Relaxed structures from a DFT study of Ba on Si's site in SiC (P63mc)

They can include metastable forms and reference structures, such as a clean host or a free molecule. Learned potentials proposed many of the starting structures, and made any amorphous part.

A periodic cell (BaC48Si47), relaxed in HSE06 with forces of up to 0.11 eV/Å left:
96
Lattice="0 0 10.0772 9.2335 5.3309 0 0 10.6619 0" pbc="T T T"
Si 3.073 5.324 0
Si 6.157 10.667 0
Ba 9.073 5.412 0.085
C 1.542 2.655 1.878
C 0.004 5.324 1.874
C 3.083 5.326 1.883
C 6.173 5.327 1.877
C 1.543 7.993 1.879
C 4.62 7.992 1.873
C 7.705 7.979 1.877
C 3.08 10.656 1.879
C 6.16 10.655 1.883
C 4.623 13.323 1.875
C 7.703 13.325 1.879
Si 1.543 4.442 2.508
Si 4.61 4.432 2.509
Si 0.006 7.101 2.515
Si 3.083 7.098 2.508
Si 6.152 7.106 2.511
Si 4.624 9.768 2.508
Si 7.697 9.778 2.508
C 0.024 10.644 2.454
Si 3.083 12.432 2.515
Si 6.154 12.43 2.508
Si 0.016 1.836 2.62
Si 1.612 9.728 2.611
Si 7.646 15.055 2.62
C 1.538 4.449 4.395
C 4.605 4.431 4.391
C 0.001 7.108 4.41
C 3.088 7.098 4.396
C 6.159 7.103 4.401
C 4.628 9.765 4.396
C 7.695 9.785 4.391
C 3.075 12.433 4.41
C 6.147 12.432 4.396
C 0 1.814 4.487
C 1.575 9.749 4.493
C 7.66 15.081 4.487
Si 1.554 2.689 5.049
Si 0.002 5.332 5.032
Si 3.076 5.327 5.025
Si 6.12 5.323 5.032
Si 1.558 7.969 5.049
Si 4.619 7.993 5.027
Si 7.682 8.027 5.032
Si 3.109 10.655 5.049
Si 6.155 10.661 5.025
Si 4.614 13.321 5.032
Si 7.679 13.298 5.05
Si 0.001 10.658 5.072
C 1.546 2.692 6.906
C 4.613 2.663 6.919
C 3.071 5.326 6.907
C 6.108 5.32 6.889
C 1.559 7.972 6.905
C 4.614 7.995 6.915
C 7.678 8.039 6.888
C 3.106 10.652 6.906
C 6.153 10.666 6.908
C 9.232 10.662 6.918
C 7.673 13.303 6.907
C 9.221 5.334 6.998
Si 0.002 3.554 7.536
Si 4.591 6.223 7.543
Si 7.615 6.263 7.45
Si 0.002 8.803 7.544
Si 3.074 8.885 7.544
Si 6.139 8.902 7.543
Si 1.607 11.586 7.545
Si 6.155 14.211 7.536
Si 3.085 3.558 7.559
Si 1.54 6.207 7.561
Si 7.692 11.538 7.559
Si 4.624 11.553 7.561
C 7.201 6.505 9.234
C 0.014 8.493 9.312
C 1.873 11.73 9.311
C 0.005 3.527 9.436
C 4.543 6.242 9.44
C 3.067 8.89 9.439
C 6.1 8.935 9.44
C 6.184 14.225 9.436
C 3.134 3.598 9.451
C 1.566 6.148 9.452
C 7.68 11.476 9.451
C 4.687 11.562 9.452
Si 1.613 2.693 10.039
Si 1.55 7.928 10.041
Si 3.134 10.687 10.04
Si 7.704 13.244 10.041
Si 0.009 5.314 10.06
Si 6.028 5.327 10.059
Si 4.591 8.008 10.063
Si 7.635 8.107 10.059
Si 4.634 13.324 10.06

A periodic cell (BaC48Si47, charge +2, net moment 4 μB), relaxed in DD-RSH-CAM with forces of up to 0.13 eV/Å left:
96
Lattice="0 0 10.0772 9.2335 5.3309 0 0 10.6619 0" pbc="T T T"
Si 1.589 2.765 0.008
Si 3.079 5.332 0.007
Si 6.045 5.323 0.008
Si 1.6 7.909 0.008
Si 7.648 8.095 0.008
Ba 0.006 10.664 0.004
Si 3.187 10.657 0.008
Si 6.157 10.663 0.007
Si 7.633 13.237 0.008
C 1.537 2.663 1.889
C 4.614 2.665 1.878
C -0.001 5.335 1.878
C 3.076 5.333 1.884
C 6.158 5.33 1.889
C 1.536 8.001 1.889
C 4.619 7.996 1.878
C 7.697 7.993 1.889
C 3.074 10.663 1.889
C 6.155 10.661 1.884
C 7.694 13.33 1.889
C 9.232 5.331 2.411
Si 3.08 1.78 2.523
Si 4.603 4.435 2.519
Si 1.536 4.457 2.52
Si 3.088 7.104 2.52
Si 6.15 7.11 2.523
Si 4.626 9.766 2.519
Si 7.694 9.786 2.519
Si 6.14 12.432 2.52
Si 9.231 12.435 2.523
Si 7.63 4.406 2.617
Si 9.232 7.179 2.618
Si 1.599 9.739 2.618
C 3.073 1.775 4.41
C 4.603 4.435 4.399
C 1.536 4.457 4.4
C 3.09 7.103 4.4
C 6.159 7.106 4.41
C 4.628 9.766 4.399
C 7.695 9.788 4.4
C 6.141 12.433 4.399
C 9.232 12.444 4.41
C 0 1.81 4.491
C 7.665 4.427 4.49
C 1.567 9.758 4.49
Si 1.555 2.698 5.035
Si 4.612 2.664 5.031
Si 0 5.337 5.031
Si 3.077 5.332 5.026
Si 6.12 5.329 5.035
Si 1.558 7.968 5.035
Si 4.621 7.995 5.03
Si 7.678 8.028 5.035
Si 3.114 10.661 5.035
Si 6.156 10.662 5.026
Si 7.675 13.298 5.035
Si 0 0 5.063
C 1.549 2.699 6.901
C 4.615 2.666 6.92
C 0 5.332 6.92
C 3.077 5.332 6.91
C 6.121 5.324 6.9
C 1.562 7.972 6.901
C 4.617 7.997 6.92
C 7.684 8.03 6.901
C 3.112 10.655 6.9
C 6.156 10.662 6.91
C 7.671 13.303 6.9
C 0 0.001 7.025
Si 1.617 0.933 7.474
Si 0.001 3.558 7.536
Si 3.091 3.569 7.544
Si 6.152 3.552 7.535
Si 1.545 6.202 7.544
Si 4.598 6.226 7.543
Si 7.619 6.264 7.473
Si 0 8.798 7.473
Si 3.082 8.884 7.536
Si 6.143 8.9 7.543
Si 7.69 11.533 7.543
Si 4.636 11.556 7.544
C 1.962 1.133 9.292
C 7.274 6.463 9.292
C 0 8.402 9.292
C 0.001 3.537 9.44
C 3.124 3.596 9.443
C 6.173 3.564 9.438
C 1.554 6.164 9.443
C 4.561 6.241 9.441
C 3.063 8.896 9.439
C 6.113 8.927 9.442
C 7.685 11.492 9.442
C 4.676 11.569 9.443
Si 4.625 2.671 10.073
Si 0.001 5.321 10.073
Si 4.607 8.004 10.073

A periodic cell (BaC48Si47), relaxed in DD-RSH-CAM with forces of up to 0.17 eV/Å left:
96
Lattice="0 0 10.0772 9.2335 5.3309 0 0 10.6619 0" pbc="T T T"
Ba 8.878 5.519 0.128
C 1.555 2.651 1.882
C 0.015 5.32 1.874
C 3.092 5.316 1.88
C 6.186 5.325 1.863
C 1.563 7.975 1.892
C 4.627 7.988 1.873
C 7.715 7.969 1.862
C 3.102 10.648 1.892
C 6.172 10.651 1.88
C 4.632 13.316 1.876
C 7.711 13.317 1.884
C 0.081 10.606 2.34
Si 1.55 4.433 2.511
Si 4.619 4.423 2.504
Si 0.02 7.098 2.518
Si 3.094 7.086 2.514
Si 6.159 7.103 2.502
Si 4.637 9.765 2.512
Si 7.71 9.775 2.503
Si 3.093 12.421 2.518
Si 6.164 12.426 2.512
Si 0.04 1.807 2.609
Si 1.634 9.713 2.612
Si 7.681 15.048 2.612
C 1.542 4.44 4.4
C 4.611 4.427 4.386
C 0.009 7.105 4.413
C 3.094 7.092 4.402
C 6.164 7.1 4.392
C 4.634 9.763 4.402
C 7.703 9.782 4.385
C 3.083 12.427 4.414
C 6.158 12.432 4.401
C 0.005 1.79 4.475
C 1.588 9.742 4.494
C 7.68 15.087 4.476
Si 0.008 5.329 5.032
Si 3.08 5.322 5.024
Si 6.127 5.319 5.016
Si 4.624 7.99 5.026
Si 7.69 8.023 5.014
Si 6.162 10.659 5.024
Si 4.62 13.318 5.032
Si 1.558 2.676 5.051
Si 1.563 7.969 5.059
Si 0.017 10.647 5.075
Si 3.11 10.65 5.06
Si 7.693 13.302 5.052
C 1.546 2.68 6.917
C 4.616 2.665 6.92
C 3.069 5.327 6.907
C 6.106 5.319 6.872
C 1.553 7.977 6.922
C 4.614 7.995 6.913
C 7.68 8.041 6.869
C 3.098 10.655 6.922
C 6.153 10.667 6.907
C 9.231 10.66 6.92
C 7.684 13.31 6.918
C 9.213 5.338 6.998
Si 7.609 6.268 7.417
Si 0.001 3.552 7.534
Si 4.59 6.223 7.536
Si 6.14 8.902 7.534
Si 6.158 14.214 7.534
Si 3.084 3.559 7.557
Si 1.538 6.21 7.562
Si 0.004 8.827 7.572
Si 3.074 8.885 7.554
Si 7.691 11.539 7.557
Si 1.586 11.574 7.574
Si 4.622 11.553 7.561
C 7.177 6.526 9.19
C 3.119 3.591 9.45
C 6.182 3.573 9.436
C 4.519 6.247 9.434
C 0.021 8.572 9.368
C 3.069 8.89 9.446
C 6.089 8.95 9.431
C 9.232 8.859 9.435
C 1.804 11.686 9.362
C 1.55 6.165 9.452
C 7.678 11.494 9.45
C 4.663 11.568 9.451
Si 1.602 2.675 10.049
Si 5.991 5.335 10.046
Si 7.617 8.135 10.046
Si 0.003 5.319 10.061
Si 3.052 5.323 10.074
Si 1.549 7.949 10.06
Si 4.586 8.012 10.061
Si 3.11 10.679 10.058
Si 6.145 10.685 10.074
Si 4.627 13.327 10.063
Si 7.712 13.261 10.054

A periodic cell (BaC48Si47), relaxed in DD-RSH-CAM with forces of up to 0.12 eV/Å left:
96
Lattice="0 0 10.0772 9.2335 5.3309 0 0 10.6619 0" pbc="T T T"
Si 3.074 5.323 0
Si 6.158 10.666 0
Ba 9.075 5.41 0.083
C 1.543 2.655 1.878
C 0.003 5.324 1.874
C 3.082 5.326 1.883
C 6.172 5.327 1.877
C 1.542 7.993 1.879
C 4.619 7.992 1.873
C 7.704 7.98 1.877
C 3.079 10.657 1.879
C 6.16 10.655 1.883
C 4.622 13.324 1.875
C 7.703 13.325 1.879
Si 1.542 4.443 2.508
Si 4.609 4.432 2.509
Si 0.005 7.101 2.516
Si 3.083 7.098 2.509
Si 6.152 7.107 2.511
Si 4.624 9.768 2.508
Si 7.696 9.778 2.509
C 0.023 10.645 2.454
Si 3.083 12.432 2.516
Si 6.153 12.43 2.508
Si 0.015 1.835 2.618
Si 1.611 9.728 2.612
Si 7.646 15.056 2.619
C 1.538 4.449 4.395
C 4.605 4.431 4.392
C 0.001 7.109 4.41
C 3.088 7.098 4.396
C 6.159 7.103 4.401
C 4.628 9.765 4.396
C 7.695 9.785 4.392
C 3.075 12.433 4.41
C 6.147 12.432 4.396
C 0 1.814 4.487
C 1.576 9.749 4.493
C 7.659 15.08 4.487
Si 1.554 2.69 5.049
Si 0.002 5.332 5.032
Si 3.076 5.327 5.025
Si 6.12 5.322 5.033
Si 1.558 7.969 5.049
Si 4.619 7.993 5.027
Si 7.682 8.027 5.032
Si 3.109 10.655 5.05
Si 6.155 10.661 5.026
Si 4.614 13.321 5.032
Si 7.679 13.299 5.049
Si 0.001 10.658 5.07
C 1.546 2.692 6.906
C 4.612 2.662 6.919
C 3.071 5.326 6.908
C 6.109 5.32 6.889
C 1.559 7.972 6.905
C 4.614 7.995 6.915
C 7.678 8.038 6.888
C 3.106 10.652 6.906
C 6.153 10.666 6.908
C 9.232 10.662 6.919
C 7.673 13.303 6.907
C 9.221 5.334 6.997
Si 0.002 3.554 7.536
Si 4.591 6.223 7.543
Si 7.616 6.263 7.451
Si 0.002 8.803 7.543
Si 3.074 8.885 7.543
Si 6.139 8.902 7.543
Si 1.607 11.586 7.544
Si 6.155 14.211 7.536
Si 3.085 3.558 7.559
Si 1.54 6.208 7.561
Si 7.692 11.538 7.559
Si 4.624 11.552 7.562
C 7.203 6.504 9.236
C 0.014 8.489 9.31
C 1.876 11.733 9.309
C 0.005 3.528 9.436
C 4.543 6.242 9.44
C 3.066 8.89 9.439
C 6.1 8.935 9.44
C 6.184 14.225 9.436
C 3.135 3.599 9.452
C 1.567 6.148 9.452
C 7.68 11.476 9.452
C 4.688 11.561 9.453
Si 1.613 2.694 10.039
Si 1.55 7.927 10.041
Si 3.135 10.687 10.039
Si 7.703 13.244 10.041
Si 0.009 5.315 10.06
Si 6.029 5.327 10.06
Si 4.591 8.008 10.062
Si 7.636 8.105 10.06
Si 4.634 13.324 10.061

A periodic cell (BaC48Si47, charge +2, net moment 2 μB), relaxed in DD-RSH-CAM:
96
Lattice="0 0 10.0772 9.2335 5.3309 0 0 10.6619 0" pbc="T T T"
Ba 0.007 0.004 0.02
Si 1.593 2.767 0.006
Si 3.079 5.332 0.005
Si 6.044 5.325 0.007
Si 1.6 7.904 0.007
Si 7.644 8.097 0.007
Si 3.191 10.659 0.006
Si 6.157 10.663 0.005
Si 7.634 13.234 0.007
C 1.536 2.66 1.888
C 4.617 2.667 1.877
C 3.076 5.332 1.882
C 6.16 5.331 1.889
C 1.534 8.003 1.888
C 4.615 7.997 1.877
C 7.697 7.991 1.888
C 3.071 10.663 1.888
C 6.155 10.662 1.882
C 9.232 10.662 1.877
C 7.696 13.332 1.889
C 9.231 5.331 2.427
Si 3.082 1.781 2.523
Si 4.603 4.436 2.519
Si 1.537 4.455 2.518
Si 3.086 7.102 2.518
Si 6.148 7.111 2.522
Si 4.626 9.768 2.518
Si 7.692 9.785 2.518
Si 6.142 12.432 2.518
Si 9.231 12.432 2.522
Si 7.629 4.406 2.622
Si 9.232 7.18 2.623
Si 1.599 9.738 2.623
C 3.075 1.777 4.41
C 4.606 4.437 4.399
C 1.537 4.455 4.399
C 3.087 7.103 4.399
C 6.156 7.107 4.409
C 4.626 9.768 4.399
C 7.694 9.785 4.399
C 6.144 12.434 4.399
C 9.232 12.441 4.409
C -0.001 1.81 4.494
C 7.665 4.426 4.493
C 1.567 9.758 4.494
Si 1.556 2.696 5.037
Si 4.615 2.666 5.03
Si 0 5.333 5.029
Si 3.077 5.332 5.023
Si 6.121 5.331 5.037
Si 1.556 7.968 5.037
Si 4.618 7.997 5.029
Si 7.678 8.026 5.037
Si 3.112 10.663 5.037
Si 6.156 10.663 5.022
Si 7.677 13.299 5.037
Si 0 0 5.067
C 1.551 2.7 6.902
C 4.618 2.667 6.92
C 0 5.329 6.919
C 3.078 5.332 6.907
C 6.12 5.325 6.902
C 1.562 7.97 6.902
C 4.614 7.999 6.919
C 7.682 8.03 6.902
C 3.114 10.656 6.902
C 6.156 10.662 6.907
C 7.671 13.3 6.902
C 0 0.001 7.03
Si 1.617 0.934 7.472
Si 0.001 3.556 7.536
Si 3.094 3.57 7.543
Si 6.155 3.554 7.535
Si 1.545 6.2 7.543
Si 4.597 6.227 7.542
Si 7.619 6.263 7.472
Si 0 8.798 7.472
Si 3.079 8.886 7.536
Si 6.141 8.901 7.542
Si 7.691 11.531 7.543
Si 4.638 11.557 7.543
C 1.962 1.134 9.288
C 7.277 6.462 9.29
C 0.001 8.404 9.29
C 0.001 3.531 9.44
C 3.127 3.596 9.442
C 6.177 3.567 9.439
C 1.552 6.16 9.441
C 4.56 6.244 9.441
C 3.058 8.899 9.44
C 6.11 8.927 9.441
C 7.687 11.49 9.441
C 4.677 11.573 9.442
Si 4.629 2.673 10.073
Si 0.001 5.317 10.073
Si 4.603 8.006 10.073

A periodic cell (BaC48Si47, charge -1, atomic moments summing to 0.6 μB), relaxed in r2SCAN with forces of up to 0.17 eV/Å left:
96
Lattice="0 0 10.0772 9.2335 5.3309 0 0 10.6619 0" pbc="T T T"
Si 3.068 5.327 0.002
Si 6.152 10.674 0.002
Ba 9.09 5.415 0.103
C 1.542 2.653 1.876
C 0.002 5.325 1.873
C 3.079 5.327 1.884
C 6.172 5.332 1.868
C 1.537 7.997 1.88
C 4.614 7.995 1.873
C 7.701 7.978 1.866
C 3.076 10.661 1.879
C 6.158 10.659 1.884
C 4.622 13.326 1.874
C 7.705 13.33 1.877
Si 1.539 4.438 2.506
Si 4.616 4.437 2.501
Si 0.005 7.104 2.513
Si 3.077 7.102 2.507
Si 6.153 7.107 2.505
Si 4.619 9.771 2.507
Si 7.696 9.771 2.501
C 0.026 10.642 2.483
Si 3.082 12.433 2.512
Si 6.157 12.437 2.506
Si 0.012 1.812 2.62
Si 1.591 9.742 2.623
Si 7.665 15.072 2.622
C 4.601 4.432 4.387
C 1.538 4.453 4.394
C 0.002 7.113 4.41
C 3.091 7.095 4.396
C 6.16 7.103 4.399
C 4.633 9.765 4.395
C 7.695 9.789 4.387
C 3.073 12.431 4.409
C 6.145 12.432 4.394
C 7.646 4.414 4.49
C 9.232 7.159 4.489
C 1.599 9.737 4.5
Si 1.549 2.692 5.048
Si 0.001 5.337 5.029
Si 3.076 5.327 5.026
Si 6.12 5.32 5.034
Si 4.621 7.992 5.027
Si 7.685 8.03 5.033
Si 0.006 10.655 5.033
Si 6.157 10.663 5.026
Si 4.611 13.322 5.029
Si 7.675 13.304 5.05
Si 1.564 7.971 5.054
Si 3.112 10.65 5.052
C 1.544 2.695 6.902
C 4.609 2.663 6.918
C 3.072 5.327 6.909
C 6.106 5.32 6.884
C 1.558 7.969 6.908
C 4.614 7.996 6.915
C 7.677 8.043 6.883
C 3.107 10.654 6.905
C 6.152 10.667 6.909
C 9.23 10.666 6.917
C 7.671 13.304 6.905
C 9.22 5.335 6.974
Si 1.595 0.921 7.537
Si 6.153 3.554 7.534
Si 7.615 6.266 7.469
Si 0 8.816 7.539
Si 3.071 8.887 7.543
Si 6.14 8.899 7.55
Si 9.231 8.884 7.532
Si 3.081 3.558 7.56
Si 1.539 6.209 7.562
Si 4.596 6.224 7.551
Si 7.689 11.541 7.559
Si 4.621 11.554 7.563
C 7.227 6.492 9.214
C 0.007 8.486 9.3
C 1.878 11.744 9.295
C 6.177 3.569 9.432
C 4.529 6.245 9.445
C 3.059 8.895 9.438
C 9.23 8.863 9.43
C 6.09 8.95 9.445
C 3.125 3.603 9.453
C 1.558 6.149 9.454
C 7.674 11.483 9.451
C 4.681 11.57 9.455
Si 1.6 2.692 10.036
Si 6.048 5.355 10.035
Si 1.54 7.932 10.042
Si 7.62 8.078 10.034
Si 3.125 10.695 10.039
Si 7.7 13.257 10.039
Si 4.633 2.674 10.06
Si 4.588 8.012 10.06
Si 9.232 10.643 10.059
